Calculated properties

A neutral In atom on Si's site in Si(110) with hydrogen termination (1.25 nm² cell) was studied in r2SCAN+rVV10, where its Hirshfeld charge of the In atom (in the top atomic layer) equals 0.16 e, its Hirshfeld charge of the In atom (in the second atomic layer) equals 0.10 e, its Hirshfeld charge of the In atom (in the third atomic layer) equals 0.09 e, its Hirshfeld charge of the In atom (in the fourth atomic layer) equals 0.08 e, its Hirshfeld charge of the In atom (in the sixth atomic layer) equals 0.08 e and its Hirshfeld charge of the In atom (in the top atomic layer, without that site's H) equals 0.21 e.